formula & space group & system & theory & remark & result \\
\hline
Ta4Al23 & #194 & on the lattice of V4Al23 & hybrid DFT (HSE06) & - & computed electronic band gap 0.00 eV \\
IrNiCuAl2 & #156 & at 3 GPa & DFT-PBEsol & - & cell volume per atom 13.7 Å³/atom \\
V3Hf4Ga & #47 & - & rVV10 & doubtful & formation enthalpy 0.02 eV per atom \\
CS2 & #64 & +1.5% biaxial strain in the (010) plane & TASK & - & computed electronic band gap 4.24 eV \\